First-principles data

Compound	Symmetry	Theory	Mass density [g cm⁻³]	Energy above the convex hull of competing phases [meV/atom]	E_coh [eV per atom]
Cu6TaNbS8	F-43m, no. 216	r2SCAN	4.58	0	4.56